DFT results

formula, space group, case, method, remark, result
Fe₃Co₂Ni, "P4/mmm, #123", -3.6% biaxial strain in the (001) plane, MEAM (force field), -, volume 11.6 Å³ per atom
CeZrNi₄, "F4̄3m, #216", -2% biaxial strain in the (001) plane, GGA-PBEsol, -, density 9.295 g/cm³; mean distance to the nearest neighbour 2.554 Å; shortest distance from Zr to its first shell of neighbours 2.844 Å; longest distance from Zr to its first shell of neighbours 3.003 Å; strain normal to the (001) plane 2.273 %
lithium formate monohydrate (LiCH₃O₃), -, at 2 GPa, PBE+D3, -, calculated band gap 5.24 eV
hexagonal close-packed Os, -, +3% biaxial strain in the (11-20) plane, GGA-PBE, -, "density of states within about 0.2 eV of the Fermi level 0.668 states/eV per atom; mean Fermi velocity 7.255 10⁵ m/s; energy relative to the unstrained cell 65.02 meV/atom; mean in-plane stress, positive in tension 22.96 GPa"
MnPdAsCl, "P3m1, #156", at 4 GPa, GGA-PBEsol, doubtful, density of states within about 0.2 eV of the Fermi level 0.306 states/eV per atom; spin polarisation near the Fermi level -20.92 %
VCoSi, "F4̄3m, #216", -, GGA-PBEsol, doubtful, mean electronic relative permittivity 27.68; long-wavelength refractive index (mean over directions) 5.261
BiOI, -, "freestanding sheet, +1% uniaxial strain along a shortest lattice vector", PBE0@PBE, -, calculated smallest direct gap 3.578 eV
HfTiMo₂CN₃, "P3m1, #156", +3.6% uniaxial strain along [1-100], PET-OMAD-S (machine-learned potential), -, volume 10.5 Å³ per atom
Li₆NBi, "P6̄m2, #187", -, PET-OMat-S (machine-learned potential), -, volume 15.4 Å³ per atom
HgGeBi₂, "P3m1, #156", -, PET-MAD-S 1.6 (machine-learned potential), -, lowest optical phonon at the zone centre (negative if imaginary) 25.12 cm⁻¹
ordered In₀.₅Ga₀.₂₅Al₀.₂₅N, "P3m1, #156", -, SevenNet-0 (machine-learned potential), -, formation energy -0.37 eV per atom
EuBi₃, "P4/mmm, #123", +1.5% biaxial strain in the (001) plane, AM05+U, -, net magnetic moment 0.00 μB per atom